| Compound | Space group | Case | Method | Remark | Result |
|---|---|---|---|---|---|
| SnNiIrZr | R3m, No. 160 | +2.4% strain applied along the [11-20] axis | DFT-PBEsol | - | a-axis length 4.491 angstrom; lattice constant c 11.02 angstrom; crystallographic density Dx 11.70 g/cm^3; ⟨dNN⟩ 2.726 angstrom; maximum distance from Zr to its first-shell neighbors 3.247 angstrom; average transverse strain -1.025 % |
| Al4Pt5Mg | P4/mmm, No. 123 | - | DFT-HSE06 | - | mean density of states in a window of roughly ±0.2 eV centred on EF 0.262 states/eV per atom |
| YRh2B2C | I4/mmm | - | PBEsol+DMFT | - | largest long-lived d-shell local moment in the paramagnetic state 0.039 μ_B; maximum instantaneous local moment of a d shell 1.226 μ_B; m*/m_band 1.062 |
| Zn3SeTe2 | C222 | -1.5% biaxial strain in the (001) plane | DFT-HSE06 | - | theoretical bandgap energy 1.26 eV |
| Cs2GeBr4 | I4/mmm, No. 139 | - | WC | - | second-order elastic constant C33 34.80 GPa; second-order elastic constant C44 2.68 GPa; Poisson's ratio (Hill) 0.333; polycrystalline longitudinal sound velocity 2.648 km s⁻¹; vt (polycrystal) 1.325 km s⁻¹; Debye temperature from elastic constants 131.7 K |
| TaRuCuPt | Pmmm | - | SevenNet-0 (machine-learned potential) | doubtful: it relaxed to a cell whose proportions differ from the given one's by over 8% | ΔHf -0.31 eV/atom |
| AlMg3Pd4 | P4/mmm, No. 123 | ordered P4/mmm structure with 33% unlike-atom pairs | TPSS | - | average volume per atom 15.5 Å3/atom |
| B5N2P2Sb | R3m, No. 160 | - | DFT-r2SCAN | - | ΔHf 0.14 eV/atom |
| PtLaIn2 | Cmcm, No. 63 | cell parameters taken from Mg2LaPt | DFT-PBEsol | - | mean density of states in a window of roughly ±0.2 eV centred on EF 0.666 states/eV per atom |
| B7As3Sb4 | R3, No. 146 | - | DFT-r2SCAN | - | CBM effective mass 0.29 m_0 |
| CdPbAs2 | I-42d | - | DFT-PBEsol | - | theoretical bandgap energy 0.00 eV |
| Zn4N | Pm-3m, No. 221 | - | WC | - | mean density of states in a window of roughly ±0.2 eV centred on EF 0.335 states/eV per atom |